- monoclinic Mg<sub>4</sub>VO<sub>5</sub> in #12: r2SCAN+rVV10 electrons' distance to the next band at their edge 1.04 eV, holes' least distance to the next band, among the states near their edge 0.00 eV, hole mass in the lightest direction 3.17 mₑ, distance from the holes' edge to the other spin's 0.00 eV, holes' distance to the next band at their edge 0.07 eV
- LiGaSe2 in Pna21: r2SCAN+rVV10 electrons' distance to the next band at their edge 0.55 eV, holes' least distance to the next band, among the states near their edge 0.03 eV, hole mass in the lightest direction 0.44 mₑ, hole mass in the heaviest direction 2.04 mₑ, distance from the holes' edge to the other spin's 0.00 eV, holes' distance to the next band at their edge 0.11 eV
- aluminate sodalite Cd<sub>4</sub>Al<sub>6</sub>O<sub>12</sub>Te: r2SCAN+rVV10 electrons' distance to the next band at their edge 2.53 eV, holes' least distance to the next band, among the states near their edge 0.00 eV, hole mass in the lightest direction 11.28 mₑ, hole mass in the heaviest direction 11.28 mₑ, distance from the holes' edge to the other spin's 0.00 eV, holes' distance to the next band at their edge 0.02 eV
- stannite copper zinc tin sulfide: r2SCAN+rVV10 electrons' distance to the next band at their edge 1.71 eV, holes' least distance to the next band, among the states near their edge 0.00 eV, hole mass in the lightest direction 0.67 mₑ, hole mass in the heaviest direction 0.91 mₑ, distance from the holes' edge to the other spin's 0.00 eV, holes' distance to the next band at their edge 0.00 eV
- hexagonal RbHg(NO<sub>3</sub>)Br<sub>2</sub> in #194: r2SCAN+rVV10 electrons' distance to the next band at their edge 0.21 eV, holes' least distance to the next band, among the states near their edge 0.00 eV, hole mass in the lightest direction 37.29 mₑ, hole mass in the heaviest direction 39.7 mₑ, distance from the holes' edge to the other spin's 0.00 eV, holes' distance to the next band at their edge 0.06 eV
- Mg4HgS5 in I-4: DFT (r2SCAN) electrons' distance to the next band at their edge 2.84 eV, holes' least distance to the next band, among the states near their edge 0.00 eV, hole mass in the lightest direction 1.74 mₑ, hole mass in the heaviest direction 1.78 mₑ, distance from the holes' edge to the other spin's 0.00 eV, holes' distance to the next band at their edge 0.00 eV
- orthorhombic Cu<sub>2</sub>MgSiSe<sub>4</sub> in #31: r2SCAN+rVV10 electrons' distance to the next band at their edge 0.65 eV, holes' least distance to the next band, among the states near their edge 0.12 eV, hole mass in the lightest direction 0.40 mₑ, hole mass in the heaviest direction 2.76 mₑ, distance from the holes' edge to the other spin's 0.00 eV, holes' distance to the next band at their edge 0.20 eV
- monoclinic MgSbO<sub>2</sub>Cl in #11: r2SCAN+rVV10 electrons' distance to the next band at their edge 1.13 eV, holes' least distance to the next band, among the states near their edge 0.22 eV, hole mass in the lightest direction 0.67 mₑ, hole mass in the heaviest direction 5.35 mₑ, distance from the holes' edge to the other spin's 0.00 eV, holes' distance to the next band at their edge 0.60 eV
- Tb3NS3 in Pnma: r2SCAN+rVV10 electrons' distance to the next band at their edge 0.54 eV, holes' least distance to the next band, among the states near their edge 0.00 eV, hole mass in the lightest direction 0.75 mₑ, hole mass in the heaviest direction 2.16 mₑ, distance from the holes' edge to the other spin's 0.00 eV, holes' distance to the next band at their edge 0.07 eV
- monoclinic MgZn<sub>2</sub>Te<sub>3</sub> in #9: DFT (r2SCAN) electrons' distance to the next band at their edge 0.49 eV, holes' least distance to the next band, among the states near their edge 0.00 eV, hole mass in the lightest direction 0.52 mₑ, hole mass in the heaviest direction 0.73 mₑ, distance from the holes' edge to the other spin's 0.00 eV, holes' distance to the next band at their edge 0.01 eV
- monoclinic GaSiO<sub>3</sub> in #4: r2SCAN+rVV10 electrons' distance to the next band at their edge 0.49 eV, holes' least distance to the next band, among the states near their edge 0.22 eV, hole mass in the lightest direction 2.34 mₑ, hole mass in the heaviest direction 13.86 mₑ, distance from the holes' edge to the other spin's 0.00 eV, holes' distance to the next band at their edge 0.35 eV
- CaCu2S2 in P-3m1: DFT (r2SCAN) electrons' distance to the next band at their edge 0.98 eV, holes' least distance to the next band, among the states near their edge 0.00 eV, hole mass in the lightest direction 0.69 mₑ, hole mass in the heaviest direction 1.43 mₑ, distance from the holes' edge to the other spin's 0.00 eV, holes' distance to the next band at their edge 0.00 eV